Simulation summary

r2SCAN predicts that pseudocubic Si3P4 (P-43m) has a mass per unit volume of 2.64 g cm⁻³, an E_hull (compound itself excluded from the hull) of 32 meV per atom and a cohesive energy of 4.08 eV atom⁻¹.

In experiments on In2S (phase not stated), the density is 5.87 g/cm³. r2SCAN+rVV10 predicts that indium(I) sulfide (In2S) (R-3m, no. 166) has a mass per unit volume of 5.89 g cm⁻³, an E_hull (compound itself excluded from the hull) of 84 meV per atom, a cohesive energy of 3.18 eV atom⁻¹ and a Fermi-level density of states of 0.29 per eV per atom.

r2SCANh gives SnMoO2 (tin molybdenum oxide) (C2/m, no. 12) a mass per unit volume of 7.02 g cm⁻³ and an E_hull (compound itself excluded from the hull) of 198 meV per atom.

r2SCAN predicts that Ca10(PO4)6S (P-3) has a mass per unit volume of 3.15 g cm⁻³, an E_hull (compound itself excluded from the hull) of -19 meV per atom and a cohesive energy of 5.86 eV atom⁻¹.